Calculated properties

Task: estimate the r2SCAN result for intermetallic Ca₂ZnSn₃ in P6₃/mmc.
Answer: shear modulus 27.5 GPa, tensile modulus 68.2 GPa, Poisson ratio (ν) 0.24, mass per unit volume 5.03 g/cm3, hydrostatic bulk modulus 39.4 GPa and universal anisotropy index A^U 0.61